Computed values

PF3 adsorbed on Si-terminated MnP-type RhSi(011) (axes b < a < c) precovered with 15.2 Si per nm² (1.58 nm² cell) was studied in r²SCAN+rVV10//rev-vdW-DF2 (remark: the same calculation in rev-vdW-DF2 missed its lab check on clean surfaces; it binds differently on the clean surface), where its weakening of adsorption relative to the clean surface (positive if weaker) equals 1.09 eV.

H2 on ruthenium(10-15) with a chd precoverage of 1.8 per nm² (1.69 nm² cell, chd: 1,3-cyclohexadiene) was studied in RPBE//rev-vdW-DF2 (remark: the same calculation in rev-vdW-DF2 missed its lab check on clean surfaces; an adsorbed state may be short-lived; it may split as it lands; the clean surface's cell may differ in width), where its weakening of adsorption relative to the clean surface (positive if weaker) equals 0.08 eV.

Within rev-vdW-DF2, the TiCl4 adsorbate on a C54-type TiSi2(111) slab with Si termination and 8.8 preadsorbed CH3 per nm² (1.36 nm² cell) (remark: this method missed its lab check on clean surfaces; the surface itself rearranges; an adsorbed state may be short-lived; may include a further rebuilding of the surface; it binds differently on the clean surface) is found to have a weakening of adsorption relative to the clean surface (positive if weaker) of 0.25 eV.

SiH2I2 adsorbed on the CO-precovered (3.4 nm⁻²), Co/Si-terminated CoSi(100) surface (1.17 nm² cell) was studied in RPBE//rev-vdW-DF2 (remark: the same calculation in rev-vdW-DF2 missed its lab check on clean surfaces; an adsorbed state may be short-lived; an adsorbate has partly split; it may split as it lands), where its weakening of adsorption relative to the clean surface (positive if weaker) equals 0.12 eV.

the Rh(acac)(CO)2 adsorbate on rhodium (211) with an B precoverage of 11.2 per nm² (1.78 nm² cell, acac: acetylacetonate) was studied in rev-vdW-DF2 (remark: this method missed its lab check on clean surfaces; the surface itself rearranges; an adsorbed state may be short-lived; it binds differently on the clean surface), where its weakening of adsorption relative to the clean surface (positive if weaker) equals 0.76 eV.

CH3CH2I on the (111) face of iridium precovered by N,N′-dimethylacetamidinate at 2.5 per nm² (1.61 nm² cell, Me-amd: N,N'-dimethylacetamidinate) was studied in rev-vdW-DF2 (remark: this method missed its lab check on clean surfaces; the clean surface's cell may differ in width), where its weakening of adsorption relative to the clean surface (positive if weaker) equals 0.42 eV.

Al(CH3)3 adsorbed on Al-terminated θ-CuAl2(001) precovered with 3.8 (Cp) per nm² (1.83 nm² cell) was studied in optB88-vdW//rev-vdW-DF2 (remark: the same calculation in rev-vdW-DF2 missed its lab check on clean surfaces; the surface itself rearranges; the search may have missed a lower arrangement of the layer; the clean surface's cell may differ in width; it binds differently on the clean surface), where its weakening of adsorption relative to the clean surface (positive if weaker) equals 0.05 eV.

Within r²SCAN+rVV10//rev-vdW-DF2, SiH3Cl adsorbed on Ni/Si-terminated NiSi(111) precovered with 7.8 Ni per nm² (1.16 nm² cell) (remark: the same calculation in rev-vdW-DF2 missed its lab check on clean surfaces; an adsorbed state may be short-lived; it may split as it lands; it binds differently on the clean surface) is found to have a weakening of adsorption relative to the clean surface (positive if weaker) of -1.54 eV.

Sc(Me-amd)3 adsorbed on Al/Sc-terminated Al3Sc(111) precovered with 6.9 H per nm² (2.03 nm² cell, Me-amd: N,N'-dimethylacetamidinate) was studied in rev-vdW-DF2 (remark: this method missed its lab check on clean surfaces; the search may have missed a lower arrangement of the layer; it binds differently on the clean surface), where its weakening of adsorption relative to the clean surface (positive if weaker) equals 0.62 eV.

MoCl5* on NH-precovered Mo(321), 10.8 NH nm⁻² (1.11 nm² cell) was studied in optB88-vdW//rev-vdW-DF2 (remark: the same calculation in rev-vdW-DF2 missed its lab check on clean surfaces; the layer rearranges into a higher form than its reference, and a lower one may exist; an adsorbed state may be short-lived; it may split as it lands), where its weakening of adsorption relative to the clean surface (positive if weaker) equals 3.29 eV.

SiH4/Si-terminated NiSi2(111) with an Ni precoverage of 15.6 nm⁻² (1.15 nm² cell) was studied in rev-vdW-DF2 (remark: this method missed its lab check on clean surfaces; it binds differently on the clean surface), where its weakening of adsorption relative to the clean surface (positive if weaker) equals -1.38 eV.

Within rev-vdW-DF2, SiHI2/Si-terminated CoSi2(111) with an Cl precoverage of 9.0 nm⁻² (1.12 nm² cell) (remark: this method missed its lab check on clean surfaces; an adsorbed state may be short-lived; may include a further rebuilding of the surface) is found to have a weakening of adsorption relative to the clean surface (positive if weaker) of 2.29 eV.